Computed values

compound & symmetry & case & theory & remark & result \\
\hline
hexagonal WSSe & P-6m2 & substitutional Br on the Se site (site 2 of 2), 1 in 16 & r²SCAN+D3(BJ) & - & substitutional energy 1.30 eV \\
GeSb2Se2Te2 & R3m & sheet, 1 layer & r²SCAN+rVV10 & doubtful & VBM depth below vacuum 4.75 eV \\
NiFe intermetallic & - & (110)-oriented slab, about 9 Å thick ({100} on the underlying cubic axes), with Cu for the outermost Fe & GGA-PBEsol & - & work function φ 4.81 eV \\
matteuccite (NaH$_3$SO$_5$) & - & substitutional N on the O site (site 5 of 5), 5% N & GGA-PBEsol & - & a-axis length 7.771 angstrom; unit cell dimension b 7.876 angstrom; c 7.854 angstrom; average of the 2 shortest interatomic distances from the doping site 1.047 angstrom; relative change in volume per atom 0.529 % \\